Computed values

| Compound | Case | Functional | Remark | Quadrupole coupling C_Q of ¹⁷O [MHz] |
|---|---|---|---|---|
| amorphous InGaZnO₄ (a-InGaZnO₄) | O atom (bonded to 3 In; to 3 In and 1 Ga without the defect; 1.60 Å from the defect) at an O vacancy (charge +2; the missing O was bonded to 2 In and 1 Zn; nearest metals In at 1.9 Å, In at 2.3 Å, Zn at 2.4 Å, Ga at 3.4 Å and Ga at 3.5 Å) | HSE06 on r2SCAN geometries | such values missed their lab check; a learned potential made the glass; includes a lasting rearrangement of the glass | 6.15 |